{"compound": "C8H7F3O6PbS", "space_group": "No. 2", "method": "r2SCAN+rVV10", "energy of formation [eV per atom]": -0.78}
{"compound": "HgH2F3", "space_group": "No. 11", "method": "r2SCAN+rVV10", "states at Fermi level with spin-orbit coupling [per eV per atom]": 0.03}
{"compound": "CdGdCsTe3", "space_group": "No. 63", "method": "r2SCAN+rVV10", "mean spins with what they induce (Gd) [μB]": 7}
{"compound": "Zn9Rh2Sr", "space_group": "No. 141", "method": "r²SCAN", "states at the Fermi level [per eV per atom]": 0.41}